Relaxed structures from a DFT study of the gas-phase oxidative addition Ir(MeCp) + H2S → IrH(MeCp)(SH)

They can include metastable forms and fragments. Learned potentials proposed many of the starting structures.

A free molecule (6 C, 9 H, 1 Ir and 1 S atoms, singlet), relaxed in ωB97X-D3(BJ):
17
pbc="F F F"
Ir 0.508 -1.024 0.317
C -0.241 1.207 -1.887
H 0.797 1.297 -2.238
H -0.744 2.178 -2.027
H -0.753 0.458 -2.508
C -0.278 0.809 -0.443
C -1.392 0.157 0.229
H -2.308 -0.183 -0.252
C -1.027 -0.038 1.572
H -1.61 -0.56 2.33
C 0.297 0.534 1.777
H 0.839 0.557 2.721
C 0.712 1.126 0.549
H 1.649 1.648 0.366
H 2.06 -1.356 0.096
S 0.133 -3.153 -0.187
H 1.358 -3.656 -0.414

The reactants' complex (6 C, 9 H, 1 Ir and 1 S atoms, triplet), relaxed in ωB97X-D3(BJ):
17
pbc="F F F"
Ir 0.233 0.468 -1.058
C -2.003 -0.718 1.118
H -2.136 -1.674 0.591
H -2.188 -0.89 2.192
H -2.766 -0.016 0.75
C -0.622 -0.172 0.9
C 0.575 -0.937 0.721
H 0.624 -2.023 0.654
C 1.685 -0.039 0.654
H 2.729 -0.32 0.515
C 1.188 1.292 0.787
H 1.788 2.201 0.8
C -0.242 1.218 0.937
H -0.913 2.054 1.13
S 0.913 -0.405 -3.035
H -0.17 -0.643 -3.809
H 1.303 0.603 -3.847
